| Compound | Space group | Theory | −ΔHf per unit volume (RPA) [kJ/cm³] |
|---|---|---|---|
| BGe2Ni6 | #189 | derived from r2SCAN and from the RPA on formation and cohesion (on r2SCAN's orbitals) | 4.05 |